First-principles data

When an O vacancy with added F near the interface of amorphous SiO2 on amorphous InGaZnO4 (model 2) (1.7 Å into the amorphous SiO2 from interface 1) is calculated with HISS (remark: one site in one model; includes a wider rearrangement of the stack; not checked against measurements), the dissociation energy for release of a free F atom, E_F = E_CBM of a-InGaZnO4 is 6.15 eV.
We ran HISS on an O vacancy with added F near the interface of amorphous Al2O3 on amorphous InGaZnO4 (2.0 Å into the amorphous Al2O3 from interface 2) (remark: one site in one model; a lower structure may be missing; not checked against measurements) and found that its E_bind of F (isolated-atom reference, positive = stable against loss of the atom), E_F at the amorphous InGaZnO4 VBM is 2.21 eV, its binding energy of F relative to a free F atom (positive if bound), Fermi level at midgap of amorphous InGaZnO4 is 3.98 eV and its dissociation energy for release of a free F atom, E_F = E_CBM of a-InGaZnO4 is 5.76 eV.
When F added to a threefold-coordinated C atom (bonded to three Si) near the interface of SiO2 with the polar surfaces of 4H-SiC (4H-SiC(000-1) C-face/SiO2, interface no. 2, 1.0 Å on the semiconductor side) is calculated with HISS (remark: one site in one model; the site was built around H, so may be tight; a lower structure may be missing; not checked against measurements), the E_b(F) at constant q = 0 (vs. free F atom, E_b > 0 means bound) is 3.75 eV, the F binding energy E_b (vs. free atom, positive = bound, E_F at the 4H-SiC VBM) is 3.75 eV, the F binding energy E_b (free-atom reference, positive if bound, E_F at 4H-SiC midgap) is 3.75 eV and the energy released on binding a free F atom with the Fermi level at the bottom of the 4H-SiC conduction band is 2.27 eV.